Calculations on Cu₆GeNbS₈ in P6₃mc with r²SCAN yield an rms displacement of Cu along c at 298 K of 0.115 Å, a Cu RMS displacement ⊥ c at 298 K of 0.119 Å, an rms displacement of Ge along c at 298 K of 0.085 Å, a Ge RMS displacement ⊥ c at 298 K of 0.090 Å, an rms displacement of Nb along c at 298 K of 0.082 Å and a Nb RMS displacement ⊥ c at 298 K of 0.086 Å. Calculations on Tl₂PbZrSe₄ in C2/c with r2SCAN+SOC (remark: The undoped crystal's own electrons and holes change the coefficient by 10 μV/K or more up to 10¹⁸ per cm³ at 900 K, and the second set's often at heavier doping and lower temperature too. Those values hang on the gap, and on giving electrons and holes the same relaxation time. r2SCAN usually makes a gap too narrow. HSE06 gives these bands a gap of 0.82 eV) yield an intrinsic thermopower along the third most conductive direction at room temperature of 74 μV K⁻¹, an intrinsic thermopower along the third most conductive direction at 600 K of 41 μV K⁻¹ and an intrinsic thermopower along the third most conductive direction at 900 K of 75 μV K⁻¹. Calculations on ZnMnTeO6 in P-31c with HSE yield an optical permittivity ε_opt of 4.73, an optical refractive index of 2.18, a birefringence Δn of 0.355, a reflectance R (hν < E_g) of 0.137 and an optical polarizability of 12.8 Å³ per formula unit. Calculations on free carriers (electrons) in Ta₂O₅ in Cm with HSE06+SOC yield a peak τ-scaled power factor σS²/τ at room temperature of 8.4 ×10¹⁰ W/(m K² s), a peak τ-scaled power factor σS²/τ at 600 K of 12 ×10¹⁰ W/(m K² s) and a peak τ-scaled power factor σS²/τ at 900 K of 13 ×10¹⁰ W/(m K² s). Calculations on Mn₂Ru(CN)₆ in P3̄1m with r²SCAN yield an rms displacement of N along c at 298 K of 0.112 Å and a N RMS displacement ⊥ c at 298 K of 0.122 Å. With HSE, we obtain for the inner-shell 1s electrons of O atoms in β-Al₂TiO₅ in Cmcm a VBM-referenced binding energy (BE) of 526.94 eV. Calculations on holes in KAsO2 in Pbcm with r2SCAN+SOC (remark: The holes are so heavy that they may hop rather than move in bands, which the calculation assumes) yield a Seebeck coefficient α for a doping density of 1e+18/cm³ at 600 K of 845 μV K⁻¹, a Seebeck coefficient α for a doping density of 1e+19/cm³ at 600 K of 646 μV K⁻¹, a Seebeck coefficient α for a doping density of 1e+20/cm³ at 600 K of 448 μV K⁻¹ and a Seebeck coefficient α for a doping density of 1e+21/cm³ at 600 K of 249 μV K⁻¹. Calculations on Ga₄SnSb₂Se in I4̄2m (T = 600 K) with r2SCAN+rVV10 yield a lattice thermal conductivity along the a axis within a single 100 nm grain of 3.0 W/(m K), an intragranular κ_lat along the b axis (grain size 100 nm) of 3.0 W/(m K) and a lattice contribution to the thermal conductivity along c within one grain of size 100 nm of 2.4 W/(m K). With HSE06+SOC, we obtain for holes in Sr₂CaS₃ in P3̄m1 a Seebeck coefficient α for a doping density of 1e+18/cm³ at 900 K of 705 μV K⁻¹, a Seebeck coefficient α for a doping density of 1e+19/cm³ at 900 K of 507 μV K⁻¹, a Seebeck coefficient α for a doping density of 1e+20/cm³ at 900 K of 313 μV K⁻¹ and a Seebeck coefficient α for a doping density of 1e+21/cm³ at 900 K of 143 μV K⁻¹. With r²SCAN, we obtain for half-Heusler YPdBi (T = 600 K) a wavenumber below which vibrational modes carry 50% of the heat current of 49 cm-1 and a wavenumber below which vibrational modes carry 90% of the heat current of 85 cm-1. With r²SCAN, we obtain for Sr₇CaPt₂O₁₂ in R32 an atomic volume of 14.6 Å³/atom. With r2SCAN+rVV10, we obtain for TlScTe₂ in R3̄m (T = 300 K) a median mean free path of heat-carrying phonons of 16 nm, a median v_g of heat-carrying phonons of 1.7 km s⁻¹ and a median relaxation time of heat-carrying phonons of 9.4 ps. Calculations on TeSe in P1 with r2SCAN+rVV10 yield a frequency of the highest phonon mode of 209 cm-1, a phonon band centre of 108 cm-1, a Debye temperature Θ_D based on the mean phonon frequency ⟨ω⟩ of 207 K, a width of the widest forbidden frequency range between phonon bands of 13 cm-1, a zero-point energy correction of 20.1 meV atom⁻¹ and a mass-specific isochoric heat capacity at 298 K of 0.235 kJ/(kg K). Calculations on CrGeSe₃ in R3̄ (T = 300 K) with r2SCAN+rVV10 yield a κ_L,a of 19 W/(m K), a b-axis lattice thermal conductivity of 19 W/(m K) and a lattice thermal conductivity along [001] of 2.0 W/(m K). With HSE06+SOC, we obtain for holes in TiNbSbO₆ in P1̄ a Seebeck coefficient α for a doping density of 1e+18/cm³ at 600 K of 657 μV K⁻¹, a Seebeck coefficient α for a doping density of 1e+19/cm³ at 600 K of 459 μV K⁻¹, a Seebeck coefficient α for a doping density of 1e+20/cm³ at 600 K of 264 μV K⁻¹ and a Seebeck coefficient α for a doping density of 1e+21/cm³ at 600 K of 91 μV K⁻¹. With r²SCAN, we obtain for Ba3YIr2O9 in P63/mmc a pressure coefficient dω/dp of the highest optical phonon of 8.3 cm-1/GPa, a Grueneisen coefficient of the highest-lying vibrational mode of 1.40, a minimum mode Grüneisen parameter γ_min (ω ≥ 50 cm-1) of 0.32 and an elastic bulk modulus of 133 GPa. Calculations on AlPoBr in P2₁/c with r2SCAN+rVV10 yield a √⟨u_a²⟩ of Al at 298 K of 0.161 Å, a b-axis RMS displacement of Al at 298 K of 0.129 Å, an rms displacement of Al along c at 298 K of 0.129 Å, a √⟨u_a²⟩ of Po at 298 K of 0.148 Å, a b-axis RMS displacement of Po at 298 K of 0.134 Å and an rms displacement of Po along c at 298 K of 0.126 Å. Calculations on Sr₂SnS₄ in Ama2 with r2SCAN+rVV10 and r2SCAN yield a square of the largest thickness-shear coupling factor k of 15.6 %, a max. e31,f (clamped film) of 0.77 C/m² and a maximum piezoelectric energy-harvesting figure of merit (FOM) of 6.1 GPa. Calculations on La₆MoO₁₂ in R3̄ with r²SCAN yield a hole effective mass in the Fröhlich model of 6.4 m0 and an electron effective mass in the Fröhlich model of 13 m0. With r²SCAN, we obtain for corundum-type In₂O₃ in R3̄c a dE_g/dT due to thermal expansion at room temperature of -0.17 meV/K, an implicit (lattice dilation) part of the zero-point bandgap correction of -53 meV and a band gap shift at room temperature due to zero-point and thermal lattice expansion of -80 meV. Calculations on Zn2Si2SbAs3 in C2 with r²SCAN yield an average vibrational frequency of the zinc atoms of 149 cm-1, an average vibrational frequency of the silicon atoms of 330 cm-1, an average vibrational frequency of the antimony atoms of 135 cm-1 and an average vibrational frequency of the arsenic atoms of 178 cm-1. With r2SCAN+rVV10, we obtain for γ-InSe in R3m (at 600 K) a κ_L of 3.5 W/(m K), an isotope-pure lattice thermal conductivity (LTC) of 3.6 W/(m K), a κ_lat (grain size 100 nm) of 2.4 W/(m K), a thermal diffusivity α (lattice only) of 2.6 mm²/s, a volumetric specific heat at constant volume of 1.39 MJ/(m³ K) and a heat-capacity-weighted phonon–phonon linewidth in per cent of frequency of 2.3. With r²SCAN, we obtain for Hf₅GaSb₃ in P6₃/mcm a percentage lattice strain Δa/a at 1% volume dilatation of 0.34 and a linear strain along c (%) per 1% increase in volume of 0.32. With r2SCAN+U, we obtain for AlVMoO₆ in P4₂nm (T = 300 K) a wavenumber below which vibrational modes carry 50% of the heat current of 83 cm-1 and a wavenumber below which vibrational modes carry 90% of the heat current of 269 cm-1.